compound	space group	case	functional	net spin on the atom (in its Voronoi cell) [electrons]
monoclinic HfO₂	P2₁/c	Ir at an interstitial site (Irᵢ), charge +2, spin 1/2, about Ci symmetry, nucleus: Ir with 4 O at 2.01 to 2.03 Å and 2 Hf at 2.58 Å, part of the defect and with the most spin	PBEsol on HSE06 geometries	0.690
4H-SiC	-	Al–C complex (Al_Si–C_Si), 4H polytype, charge 0, spin 1/2, on the quasi-cubic site of Si and the quasi-cubic site of Si, about C1 symmetry, nucleus: Si with 4 C at 1.87 to 1.94 Å, 1.94 Å from the atom with the most spin	PBEsol on HSE06 geometries	0.009
Si-I	-	Re at an interstitial site (Reᵢ), charge 0, spin 1/2, about D2 symmetry, nucleus: Si with 4 Si at 2.35 to 2.36 Å, 4.5 Å from the atom with the most spin, mean of 4 alike, the higher in axial coupling's size of 2 such	DD-PBE0 on HSE06 geometries	0.007